DFT results

Crystal, Theory, Remark, Result
K adatom on a free-standing h-BN monolayer with a 21.8° 5-7 grain boundary with B-B bonds, RPBE on r²SCAN+rVV10 geometries, not checked against measurements, "energy barrier for penetration through the sheet from above, measured from the landing site 8.12 eV; penetration barrier from below, relative to the landing site 7.88 eV"
single Cu adatom on a free-standing pristine 1H-MoSe2 monolayer, RPBE on r²SCAN+rVV10 geometries, not checked against measurements, through-plane migration barrier across the sheet from the landing site 2.45 eV
one Cu atom on a free-standing graphene membrane from which one C atom has been removed, RPBE on r²SCAN+rVV10 geometries, not checked against measurements; leaving the opening costs more, through-plane migration barrier across the sheet from the landing site 1.19 eV
Ti adatom on suspended single-layer 1H-MoS2 with a single Re_Mo substitution, r²SCAN+rVV10, not checked against measurements, through-plane migration barrier across the sheet from the landing site 1.57 eV
single Sn adatom on a free-standing pristine 1H-MoS2 monolayer, rev-vdW-DF2 on r²SCAN+rVV10 geometries, not checked against measurements; assumes that the spin changes freely, through-plane migration barrier across the sheet from the landing site 6.20 eV
single Ca adatom on suspended graphene with a Stone–Wales (55-77) defect, r²SCAN+rVV10, not checked against measurements, through-plane migration barrier across the sheet from the landing site 8.07 eV
"one Rh atom on free-standing monolayer h-BN with a single B vacancy, at 2% biaxial tension", HSE06+rVV10 on r²SCAN+rVV10 geometries, not checked against measurements; leaving the opening costs more, through-plane migration barrier across the sheet from the landing site 2.17 eV
K adatom on a free-standing 1H-WSe2 monolayer with a V_Se2 column vacancy (top and bottom Se of the same column missing), rev-vdW-DF2 on r²SCAN+rVV10 geometries, "not checked against measurements; the top is a crossing of two electronic states; the highest hop lies on one face, not in the crossing", through-plane migration barrier across the sheet from the landing site 6.36 eV
one Zn atom on a free-standing graphene membrane from which one C atom has been removed, HSE06+rVV10 on r²SCAN+rVV10 geometries, not checked against measurements, through-plane migration barrier across the sheet from the landing site 1.68 eV
"Ru adatom on freestanding pristine h-BN monolayer, biaxially stretched by 6%", HSE06+rVV10 on r²SCAN+rVV10 geometries, not checked against measurements, through-plane migration barrier across the sheet from the landing site 3.31 eV
one silver atom on an unsupported GaSe monolayer with one selenium vacancy on the upper side, rev-vdW-DF2 on r²SCAN+rVV10 geometries, "not checked against measurements; from below, a trap on the path costs more to leave", "energy barrier for penetration through the sheet from above, measured from the landing site 1.59 eV; penetration barrier from below, relative to the landing site 0.55 eV"
one Al atom on free-standing pristine monolayer 1H-MoTe2, HSE06+rVV10 on r²SCAN+rVV10 geometries, not checked against measurements; a trap on the path costs more to leave, through-plane migration barrier across the sheet from the landing site 1.64 eV
"one Ag atom on free-standing pristine monolayer 1H-WSe2, at 6% biaxial tension", r²SCAN+rVV10, not checked against measurements, through-plane migration barrier across the sheet from the landing site 1.74 eV
V adatom on free-standing 1H-WS2 monolayer with a W monovacancy, HSE06+rVV10 on r²SCAN+rVV10 geometries, not checked against measurements; a trap on the path costs more to leave; leaving the opening costs more, through-plane migration barrier across the sheet from the landing site 0.00 eV
one Re atom on free-standing graphene with a 21.8° tilt boundary of pentagons and heptagons, rev-vdW-DF2 on r²SCAN+rVV10 geometries, not checked against measurements; assumes that the spin changes freely, through-plane migration barrier across the sheet from the landing site 2.14 eV
Cu adatom on a free-standing 1H-MoS2 monolayer with a V_S2 column vacancy (top and bottom S of the same column missing), RPBE on r²SCAN+rVV10 geometries, not checked against measurements, through-plane migration barrier across the sheet from the landing site 3.41 eV
one Mn atom on free-standing monolayer h-BN with a six-atom hole (one ring), r²SCAN+rVV10, "not checked against measurements; the atom falls into the opening, which then holds it; leaving the opening costs more", through-plane migration barrier across the sheet from the landing site 0.00 eV
single Nb adatom on a free-standing pristine 1H-WS2 monolayer, rev-vdW-DF2 on r²SCAN+rVV10 geometries, not checked against measurements; a trap on the path costs more to leave; assumes that the spin changes freely, through-plane migration barrier across the sheet from the landing site 2.78 eV
Hf adatom on free-standing 1H-TaS2 monolayer with a Ta monovacancy, r²SCAN+rVV10 on rev-vdW-DF2 geometries, "not checked against measurements; a trap on the path costs more to leave; leaving the opening costs more; noisy, as this method makes the sheet falsely magnetic", through-plane migration barrier across the sheet from the landing site 0.03 eV
Mn adatom on free-standing O-doped 1H-MoTe2 monolayer (one upper-face Te replaced by O), rev-vdW-DF2 on r²SCAN+rVV10 geometries, not checked against measurements; assumes that the spin changes freely, "energy barrier for penetration through the sheet from above, measured from the landing site 1.01 eV; penetration barrier from below, relative to the landing site 0.16 eV; barrier to cross the sheet from its most stable binding site 1.61 eV"
"one Ta atom on an ideal, vacancy-free InSe ML membrane (freestanding)", r²SCAN+rVV10, not checked against measurements; the atom pulls one of the sheet's from its place, through-plane migration barrier across the sheet from the landing site 1.10 eV
Cr adatom on a free-standing h-BN monolayer with a 21.8° 5-7 grain boundary with N-N bonds, rev-vdW-DF2 on r²SCAN+rVV10 geometries, "not checked against measurements; a trap on the path costs more to leave; from below, a trap on the path costs more to leave", "energy barrier for penetration through the sheet from above, measured from the landing site 1.07 eV; penetration barrier from below, relative to the landing site 1.05 eV"
single Sb atom on freestanding monolayer h-BN with one B vacancy, r²SCAN+rVV10, not checked against measurements; the top is a crossing of two electronic states; leaving the opening costs more, through-plane migration barrier across the sheet from the landing site 6.55 eV
Ta adatom on free-standing 1T-phase PtSe2 monolayer with a single Pt monovacancy, r²SCAN+rVV10, "not checked against measurements; may not be converged; the atom pulls one of the sheet's from its place; from below, a trap on the path costs more to leave", "energy barrier for penetration through the sheet from above, measured from the landing site 3.86 eV; penetration barrier from below, relative to the landing site 1.04 eV"
Ru adatom on free-standing 1H-WS2 monolayer with a W monovacancy, rev-vdW-DF2 on r²SCAN+rVV10 geometries, not checked against measurements; a trap on the path costs more to leave; leaving the opening costs more, through-plane migration barrier across the sheet from the landing site 0.13 eV
one O atom on free-standing graphene with a single C vacancy, HSE06-D3(BJ) on r²SCAN+rVV10 geometries, "r2SCAN+rVV10 missed the one such barrier measured; the top is no saddle, but the path's highest minimum; only between two bound sites, not for getting free; leaving the opening costs more; partly strain, at r2SCAN+rVV10's lattice constant", through-sheet diffusion barrier measured from the landing position 0.00 eV
one Hf atom on free-standing monolayer 1T-ZrS2 with one S vacancy in the upper face, HSE06+rVV10 on r²SCAN+rVV10 geometries, not checked against measurements; may not be converged; a trap on the path costs more to leave; assumes that the spin changes freely, "energy barrier for penetration through the sheet from above, measured from the landing site 1.35 eV; penetration barrier from below, relative to the landing site 2.11 eV"
Ir (single atom) / free-standing pristine 1L 1T-ZrS2, RPBE on r²SCAN+rVV10 geometries, not checked against measurements; may not be converged, through-plane migration barrier across the sheet from the landing site 1.77 eV
Au adatom on free-standing 1H-MoTe2 monolayer with a Mo monovacancy, rev-vdW-DF2 on r²SCAN+rVV10 geometries, not checked against measurements; a trap on the path costs more to leave; leaving the opening costs more, through-plane migration barrier across the sheet from the landing site 0.56 eV
Na adatom on a free-standing 1H-WS2 monolayer containing a single top-layer S vacancy, HSE06+rVV10 on r²SCAN+rVV10 geometries, not checked against measurements, "energy barrier for penetration through the sheet from above, measured from the landing site 8.63 eV; penetration barrier from below, relative to the landing site 8.23 eV"
"Pb adatom on a free-standing 1T-PtS2 monolayer with a nearest-neighbour S divacancy across the layer, one vacancy in the top and one in the bottom face", rev-vdW-DF2 on r²SCAN+rVV10 geometries, not checked against measurements; the empty opening is metastable, through-plane migration barrier across the sheet from the landing site 2.14 eV
one Bi atom on free-standing monolayer h-BN with a single N vacancy, RPBE on r²SCAN+rVV10 geometries, not checked against measurements, "energy barrier for penetration through the sheet from above, measured from the landing site 7.83 eV; penetration barrier from below, relative to the landing site 7.82 eV"